Within mBJ, Ca$_3$NiMnO$_6$ (R$\bar{3}$c) (remark: not the ground state) is found to have a computed bandgap energy of 3.02 eV. The (110) face of V$_4$Mo$_4$Cr (I4/mmm) (12.8 Å thick film) was studied in HSE06, where its computed bandgap energy equals 0.00 eV. The (100) face of GaP (gallium phosphide) (P4$_2$/mnm) (13.3 Å thick film) was studied in r2SCAN, where its computed bandgap energy equals 1.70 eV. When bulk GaP (cubic, F-43m) is measured, the band gap is 2.26 eV (300 K). The (010) face of Ag$_5$BiTe$_6$ (C2/m) (6.2 Å thick film) was studied in HSE06, where its computed bandgap energy equals 0.00 eV. Ca$_2$H$_3$F (Pmc2$_1$) was studied in DD-RSH-CAM, where its computed bandgap energy equals 5.97 eV. Within vdW-DF3-opt1, the (11$\bar{2}$0) face of BaNiCu$_2$ (R$\bar{3}$m) (4.2 Å thick film) is found to have a computed bandgap energy of 0.00 eV. Within SOGGA, the (110) surface of Ti3TaRu2 (P4/mmm) (4.3 Å film) is found to have a computed bandgap energy of 0.00 eV. Within LDA, Hf$_2$TiVTa$_4$Ge$_4$ (Amm2) is found to have a computed bandgap energy of 0.00 eV. The (100) surface of Ba2ZnBi2 (Cmc21) (4.9 Å film) was studied in HSE06, where its computed bandgap energy equals 1.39 eV. A (001) slab of Ti$_4$Nb$_2$Mo (~12 Å thick ({11-20} of the parent hexagonal lattice), outermost Nb replaced by V) was studied in PBEsol, where its computed bandgap energy equals 0.00 eV. Ag$_2$CdGeSe$_2$Te$_2$ (P1) was studied in LDA, where its computed bandgap energy equals 0.00 eV. Within rev-vdW-DF2, the (001) surface of ScZrGe (P4/nmm) (15.0 Å film) is found to have a computed bandgap energy of 0.00 eV.